Calculated properties

unmodified TiN (100) surface, ordered monolayer of the carboxylic acid C12H25NO2 (R-COOH → RCOO* + ½ H2, R = 11-aminoundecyl), molecules packed at 3.74 per nm², 1 to a cell by optB88-vdW on rev-vdW-DF2 geometries (remark: not checked against measurements; noisy by about 0.05 eV) → work function of the uncoated surface 3.20 eV
Ir(111) (clean surface), ordered monolayer of the amine C4H11N (R-NH2 → RNH2*, R = butyl), molecules packed at 4.49 per nm², 2 to a cell by rev-vdW-DF2 (remark: not checked against measurements) → work function of the uncoated surface 5.79 eV
bare θ-TaN(0001), ending in Ta, ordered monolayer of the amine C8H19N (R-NH2 → RNH2*, R = octyl), 5.38 molecules per nm², 2 per cell by BEEF-vdW on rev-vdW-DF2 geometries (remark: not checked against measurements) → work function of the uncoated surface 5.25 eV
unmodified RuAl (110) surface, ordered monolayer of the alcohol C18H38O (R-OH → RO* + ½ H2, R = octadecyl), molecules packed at 3.99 per nm², 1 to a cell by optB88-vdW on rev-vdW-DF2 geometries (remark: not checked against measurements; r2SCAN+rVV10's magnetism here may be an artefact; noisy by about 0.05 eV) → work function of the uncoated surface 4.91 eV